amorphous In-Ga-Zn oxide (In:Ga:Zn = 1:2:1), O atom (neighbours In at 2.10 Å (which has 5 O), In at 2.14 Å (6 O), In at 2.19 Å (6 O), In at 2.23 Å (6 O)), defect-free, quenched sample 5, 1 eV broadening, energy scale calibrated to ZnO's measured peak
functional: r2SCAN with half a core hole
remark: such values missed their lab check; a learned potential made the glass
oxygen K-edge XAS onset (0.25 Mb cross-section threshold): 531.70 eV
centre of gravity of the oxygen K-edge X-ray absorption spectrum over 528–548 eV: 538.40 eV
1st peak energy in O K-XANES (of 3 peaks): 533.8 eV
E_peak (O K-edge XAS, 2nd of 3 peaks): 535.6 eV
oxygen K-edge NEXAFS peak position (3rd peak out of 3): 539.5 eV

low-density a-InGaZnO₄ model with ρ = 5.53 g·cm⁻³, O atom (of a hydroxyl; neighbours In at 2.18 Å (which has 6 O), In at 2.25 Å (6 O); H at 0.967 Å; 0.97 Å from the defect) at interstitial H (charge +1; as a hydroxyl; nearest metals In at 2.7 Å, In at 2.8 Å, In at 3.0 Å, Ga at 3.2 Å and Ga at 3.3 Å), 1 eV broadening, energies calibrated against the measured ZnO peak
functional: r2SCAN with half a core hole
remark: such values missed their lab check; a learned potential made the glass; includes a lasting rearrangement of the glass
oxygen K-edge XAS onset (0.25 Mb cross-section threshold): 532.80 eV
centre of gravity of the oxygen K-edge X-ray absorption spectrum over 528–548 eV: 539.74 eV
1st peak energy in O K-XANES (of 2 peaks): 536.0 eV
E_peak (O K-edge XAS, 2nd of 2 peaks): 540.1 eV

amorphous indium-gallium oxide (1:2 In:Ga), O atom (neighbours Ga at 1.84 Å (which has 5 O), Ga at 1.90 Å (5 O), In at 2.12 Å (6 O)), pristine structure from quench run 4, 1 eV line broadening, absolute energy scale set by the measured peak of ZnO
functional: r2SCAN with half a core hole
remark: such values missed their lab check; a learned potential made the glass
oxygen K-edge XAS onset (0.25 Mb cross-section threshold): 532.24 eV
centre of gravity of the oxygen K-edge X-ray absorption spectrum over 528–548 eV: 539.42 eV
1st peak energy in O K-XANES (of 2 peaks): 535.1 eV
E_peak (O K-edge XAS, 2nd of 2 peaks): 540.6 eV

amorphous In-Ga-Zn-O (In:Ga:Zn = 10:1:1), O atom (neighbours In at 2.02 Å (which has 5 O), In at 2.08 Å (5 O), In at 2.12 Å (6 O)), pristine structure from quench run 7, 1 eV line broadening, absolute energy scale set by the measured peak of ZnO
functional: LAK with a full core hole on r2SCAN geometries
remark: such values missed their lab check; a learned potential made the glass
oxygen K-edge XAS onset (0.25 Mb cross-section threshold): 531.25 eV
centre of gravity of the oxygen K-edge X-ray absorption spectrum over 528–548 eV: 538.20 eV
1st peak energy in O K-XANES (of 2 peaks): 533.6 eV
E_peak (O K-edge XAS, 2nd of 2 peaks): 536.4 eV

amorphous In-Zn oxide (In:Zn = 1:1), O atom (neighbours Zn at 1.95 Å (which has 4 O), Zn at 2.00 Å (4 O), Zn at 2.02 Å (4 O), In at 2.13 Å (5 O)), defect-free, quenched sample 7, 1 eV broadening, energy scale calibrated to ZnO's measured peak
functional: LAK with a full core hole on r2SCAN geometries
remark: such values missed their lab check; a learned potential made the glass
oxygen K-edge XAS onset (0.25 Mb cross-section threshold): 531.94 eV
centre of gravity of the oxygen K-edge X-ray absorption spectrum over 528–548 eV: 538.61 eV
1st peak energy in O K-XANES (of 3 peaks): 534.0 eV
E_peak (O K-edge XAS, 2nd of 3 peaks): 537.9 eV
oxygen K-edge NEXAFS peak position (3rd peak out of 3): 544.2 eV

amorphous In-Ga-Zn oxide (In:Ga:Zn = 3:1:1), O atom (neighbours Ga at 1.85 Å (which has 4 O), In at 2.08 Å (6 O), In at 2.14 Å (5 O), In at 2.59 Å (5 O)), defect-free, quenched sample 8, 1 eV broadening, energy scale calibrated to ZnO's measured peak
functional: r2SCAN with half a core hole
remark: such values missed their lab check; a learned potential made the glass
oxygen K-edge XAS onset (0.25 Mb cross-section threshold): 532.30 eV
centre of gravity of the oxygen K-edge X-ray absorption spectrum over 528–548 eV: 538.65 eV
1st peak energy in O K-XANES (of 2 peaks): 534.5 eV
E_peak (O K-edge XAS, 2nd of 2 peaks): 537.7 eV

amorphous In-Ga-Zn-O (In:Ga:Zn = 1:1:2), O atom (neighbours Ga at 1.86 Å (which has 4 O), Zn at 2.00 Å (4 O), Zn at 2.04 Å (5 O), Zn at 2.09 Å (5 O)), pristine structure from quench run 6, 1 eV line broadening, absolute energy scale set by the measured peak of ZnO
functional: r2SCAN with half a core hole
remark: such values missed their lab check; a learned potential made the glass
oxygen K-edge XAS onset (0.25 Mb cross-section threshold): 532.53 eV
centre of gravity of the oxygen K-edge X-ray absorption spectrum over 528–548 eV: 539.11 eV
photon energy hν of the single maximum in the O K-edge photoabsorption cross-section: 538.2 eV

amorphous indium-gallium oxide (3:1 In:Ga), O atom (neighbours Ga at 1.85 Å (which has 4 O), Ga at 1.88 Å (5 O), In at 2.30 Å (6 O), In at 2.44 Å (6 O)), pristine structure from quench run 8, 1 eV line broadening, absolute energy scale set by the measured peak of ZnO
functional: r2SCAN with half a core hole
remark: such values missed their lab check; a learned potential made the glass
oxygen K-edge XAS onset (0.25 Mb cross-section threshold): 532.60 eV
centre of gravity of the oxygen K-edge X-ray absorption spectrum over 528–548 eV: 539.28 eV
1st peak energy in O K-XANES (of 4 peaks): 534.5 eV
E_peak (O K-edge XAS, 2nd of 4 peaks): 537.9 eV
oxygen K-edge NEXAFS peak position (3rd peak out of 4): 540.8 eV
O K-edge XAS peak position (4th of 4 peaks): 545.4 eV

amorphous In-Ga-Zn-O (In:Ga:Zn = 2:1:3), O atom (neighbours Zn at 1.90 Å (which has 4 O), In at 2.08 Å (5 O), In at 2.15 Å (6 O), In at 2.28 Å (6 O)), pristine structure from quench run 3, 1 eV line broadening, absolute energy scale set by the measured peak of ZnO
functional: r2SCAN with half a core hole
remark: such values missed their lab check; a learned potential made the glass
oxygen K-edge XAS onset (0.25 Mb cross-section threshold): 531.70 eV
centre of gravity of the oxygen K-edge X-ray absorption spectrum over 528–548 eV: 538.85 eV
1st peak energy in O K-XANES (of 5 peaks): 533.7 eV
E_peak (O K-edge XAS, 2nd of 5 peaks): 535.8 eV
oxygen K-edge NEXAFS peak position (3rd peak out of 5): 539.7 eV
O K-edge XAS peak position (4th of 5 peaks): 542.5 eV

amorphous In-Zn oxide (In:Zn = 1:5), O atom (neighbours Zn at 1.95 Å (which has 4 O), Zn at 2.03 Å (4 O), Zn at 2.16 Å (4 O), In at 2.25 Å (6 O)), defect-free, quenched sample 3, 1 eV broadening, energy scale calibrated to ZnO's measured peak
functional: r2SCAN with a full core hole
remark: such values missed their lab check; a learned potential made the glass
oxygen K-edge XAS onset (0.25 Mb cross-section threshold): 531.69 eV
centre of gravity of the oxygen K-edge X-ray absorption spectrum over 528–548 eV: 537.95 eV
1st peak energy in O K-XANES (of 3 peaks): 533.6 eV
E_peak (O K-edge XAS, 2nd of 3 peaks): 536.7 eV
oxygen K-edge NEXAFS peak position (3rd peak out of 3): 543.0 eV

amorphous In-Ga-Zn-O (In:Ga:Zn = 3:2:1), O atom (of those within 4 Å) whose 1s level changes most at an O vacancy (charge +2)
functional: r2SCAN with a full core hole
remark: such values missed their lab check; a learned potential made the glass; some sites aren't minima in HSE06; some sites include a lasting rearrangement of the glass
site-averaged O K-edge XANES onset energy (3 sites with 3 In nearest neighbors, 0.25 Mb cross-section criterion, 1 eV broadening, energy scale aligned with the measured ZnO peak): 530.83 eV
O K-edge absorption onset averaged over the 4 sites bonded to 3 In and 1 Ga (0.25 Mb threshold, 1 eV broadening, calibrated to the measured ZnO peak): 531.92 eV
site-averaged O K-edge XANES onset energy (3 sites with 4 In nearest neighbors, 0.25 Mb cross-section criterion, 1 eV broadening, energy scale aligned with the measured ZnO peak): 531.14 eV
O K-edge absorption onset averaged over the 3 sites bonded to 1 In and 2 Ga (0.25 Mb threshold, 1 eV broadening, calibrated to the measured ZnO peak): 532.40 eV
mean O K-edge NEXAFS onset of the 5 sites having 1 In, 1 Ga and 1 Zn as bonded neighbours (threshold of 0.25 Mb, spectra broadened by 1 eV and calibrated to the experimental peak of ZnO): 531.90 eV
mean O K-edge NEXAFS onset of the 3 sites having 1 In, 1 Ga and 2 Zn as bonded neighbours (threshold of 0.25 Mb, spectra broadened by 1 eV and calibrated to the experimental peak of ZnO): 532.06 eV

amorphous In-Ga-Zn oxide (In:Ga:Zn = 5:1:6), O atom (neighbours In at 2.16 Å (which has 5 O), In at 2.16 Å (5 O), In at 2.26 Å (5 O), In at 2.27 Å (6 O); 2.71 Å from the defect) at an O vacancy (charge +2; the missing O was bonded to 3 In; nearest metals In at 2.1 Å, In at 2.3 Å, In at 2.4 Å, In at 3.0 Å and In at 3.2 Å), 1 eV broadening, energy scale calibrated to ZnO's measured peak
functional: r2SCAN with half a core hole
remark: such values missed their lab check; a learned potential made the glass
oxygen K-edge XAS onset (0.25 Mb cross-section threshold): 530.57 eV
centre of gravity of the oxygen K-edge X-ray absorption spectrum over 528–548 eV: 538.03 eV
1st peak energy in O K-XANES (of 2 peaks): 534.4 eV
E_peak (O K-edge XAS, 2nd of 2 peaks): 537.3 eV